{"formula": "Ti9CdTlB16", "sg": "P3m1, no. 156", "xc": "r²SCAN", "average surface energy of the equilibrium crystal shape [J/m^2]": 1.05, "proportion of the equilibrium particle surface occupied by the dominant facet type [%]": 77, "flatness of the crystal's equilibrium form": 7.14, "elongation of the Wulff shape": 1, "particle sphericity from the Wulff construction": 0.53, "formation energy at a particle size of 5 nm [eV atom⁻¹]": -0.826}
{"formula": "Ba3Si4Se", "sg": "I4/mcm, no. 140", "xc": "HSE", "calculated minimum vertical gap between the valence and conduction bands [eV]": 1.20, "calculated band gap in the presence of spin-orbit coupling [eV]": 1.20}
{"formula": "Sr47Mg23Al2P48", "sg": "Pm, no. 6", "xc": "LAK", "calculated band gap in the presence of spin-orbit coupling [eV]": 0.85}
{"formula": "BiScO4", "sg": "P-1", "xc": "r2SCAN+rVV10", "net magnetization [Bohr magnetons per atom]": 0.00}
{"formula": "Tl3SbTeS2", "sg": "Cm, no. 8", "xc": "r2SCAN+rVV10", "net magnetization [Bohr magnetons per atom]": 0.00}
{"formula": "W2NiRhB2", "sg": "Pmn2_1, no. 31", "xc": "r²SCAN", "modulus of rigidity [GPa]": 157, "Young's modulus of elasticity [GPa]": 407}
{"formula": "silicon monophosphide", "sg": "P6_3/mmc, no. 194", "xc": "HSE", "net magnetization [Bohr magnetons per atom]": 0.00}
{"formula": "Cs2Na10Pt13Cu6Au4", "sg": "C2/m, no. 12", "xc": "r²SCAN", "density [g/cm3]": 9.07, "formation energy with respect to competing phases [meV atom⁻¹]": 31, "cohesive energy Ec [eV atom⁻¹]": 3.83, "density of states at the Fermi level [per eV per atom]": 0.26}
{"formula": "Ta8N13", "sg": "C2/m, no. 12", "xc": "r²SCAN", "net magnetization [Bohr magnetons per atom]": 0.00}
{"formula": "LiCa7Mn8Te8O48", "sg": "P312", "xc": "r2SCAN+U", "remark": "the magnetic order is undecided", "maximum local magnetic moment [μ_B]": 2.61, "μ_0M_s [T]": 0.30, "absolute spin polarisation at the Fermi level [%]": 100, "lowest energy among non-FM spin configurations, referenced to FM [meV per magnetic atom]": 5}
{"formula": "ZnAl2O4 spinel", "sg": "Fd-3m", "xc": "HSE", "calculated bandgap energy [eV]": 6.04}
{"formula": "Zn17Zr18N36", "sg": "P3m1", "xc": "r²SCAN", "ΔHf [eV atom⁻¹]": -1.08}